{"formula": "trigonal C4MoSi3", "sg": "P3m1, No. 156", "case": "(11-20) face, 6.2 Å thick layer", "xc": "PBEsol", "mean nearest-neighbor separation [Å]": 1.831, "film thickness (nucleus to nucleus) [Å]": 4.950, "shortest interatomic distance [Å]": 1.761}
{"formula": "NiAs-type PtSn", "sg": "P6_3/mmc, No. 194", "case": "(11-20) face, 6.2 Å thick layer", "xc": "PBEsol", "mean nearest-neighbor separation [Å]": 2.674, "film thickness (nucleus to nucleus) [Å]": 4.083, "shortest interatomic distance [Å]": 2.650}
{"formula": "CaF2-type nickel disilicide", "case": "(1 1 1) face, 18.7 Å thick layer", "xc": "PBEsol", "mean nearest-neighbor separation [Å]": 2.317, "film thickness (nucleus to nucleus) [Å]": 16.87, "shortest interatomic distance [Å]": 2.289}
{"formula": "SnS2", "sg": "I-42d", "case": "(110) surface, 10.9 Å film", "xc": "PBE", "mean nearest-neighbor separation [Å]": 2.376, "film thickness (nucleus to nucleus) [Å]": 10.56, "shortest interatomic distance [Å]": 2.228}
{"formula": "AgMg3", "sg": "P63/mmc", "case": "(0001) surface, 12.2 Å film", "xc": "PBEsol", "mean nearest-neighbor separation [Å]": 2.943, "film thickness (nucleus to nucleus) [Å]": 9.973, "shortest interatomic distance [Å]": 2.851}
{"formula": "In2GaAs2Sb", "sg": "P3m1", "case": "(11-20) surface, 8.6 Å film", "xc": "PBEsol", "mean nearest-neighbor separation [Å]": 2.580, "film thickness (nucleus to nucleus) [Å]": 7.637, "shortest interatomic distance [Å]": 2.464}
{"formula": "hexagonal C2SiTi", "sg": "P6_3mc, No. 186", "case": "(10-10) face, 11.2 Å thick layer", "xc": "PBE", "mean nearest-neighbor separation [Å]": 1.907, "film thickness (nucleus to nucleus) [Å]": 10.49, "shortest interatomic distance [Å]": 1.790}
{"formula": "AgCu2Sn", "case": "slab model of the (100) surface, roughly 9 angstroms thick, using the ordered phase's crystallographic axes, outermost tin atoms replaced by indium", "xc": "PBEsol", "mean nearest-neighbor separation [Å]": 2.647, "separation of the outermost nuclei along the surface normal [Å]": 7.088, "dNN between a substituted site and the rest of the film [Å]": 2.726}
{"formula": "C40 molybdenum disilicide", "case": "(0001) face, 6.6 Å thick layer", "xc": "PBEsol", "mean nearest-neighbor separation [Å]": 2.515, "film thickness (nucleus to nucleus) [Å]": 4.442, "shortest interatomic distance [Å]": 2.452}
{"formula": "rhombohedral ordered Sr0.5Ca0.5S0.5Te0.5", "sg": "R3m, No. 160", "case": "(11-20) face, 6.6 Å thick layer", "xc": "PBE", "mean nearest-neighbor separation [Å]": 2.904, "film thickness (nucleus to nucleus) [Å]": 4.931, "shortest interatomic distance [Å]": 2.749}
{"formula": "rhombohedral Sb2Se2Te", "sg": "R3m, No. 160", "case": "two-dimensional crystal, layer count 3", "xc": "PBE+D3(BJ)", "mean nearest-neighbor separation [Å]": 2.909, "separation of the outermost nuclei along the surface normal [Å]": 26.15, "average spacing between neighboring layers [Å]": 9.598}
{"formula": "RuCoSi2", "case": "(001) film, about 9 Å thick, with Pd for the outermost Ru", "xc": "PBEsol", "mean nearest-neighbor separation [Å]": 2.339, "separation of the outermost nuclei along the surface normal [Å]": 7.621, "dNN between a substituted site and the rest of the film [Å]": 2.377}
{"formula": "orthorhombic ordered Zr0.5Ti0.5Si", "sg": "Pmn2_1, No. 31", "case": "(0 1 0) face, 13.4 Å thick layer", "xc": "PBEsol", "mean nearest-neighbor separation [Å]": 2.501, "film thickness (nucleus to nucleus) [Å]": 11.86, "shortest interatomic distance [Å]": 2.397}
{"formula": "chalcopyrite magnesium silicon nitride", "case": "(1 1 0) face, 8.2 Å thick layer", "xc": "PBE", "mean nearest-neighbor separation [Å]": 1.799, "film thickness (nucleus to nucleus) [Å]": 6.945, "shortest interatomic distance [Å]": 1.645}
{"formula": "MoVS3Te", "sg": "Pm", "case": "sheet, 1 layer", "xc": "PBE+D3(BJ)", "mean nearest-neighbor separation [Å]": 2.417, "separation of the outermost nuclei along the surface normal [Å]": 3.421, "a-axis length [Å]": 3.243, "lattice parameter b [Å]": 5.594}
{"formula": "rhombohedral ordered LiTa0.5Nb0.5O3", "sg": "R-3, No. 148", "case": "(11-20) face, 10.3 Å thick layer", "xc": "r2SCAN", "mean nearest-neighbor separation [Å]": 1.885, "film thickness (nucleus to nucleus) [Å]": 9.749, "shortest interatomic distance [Å]": 1.763}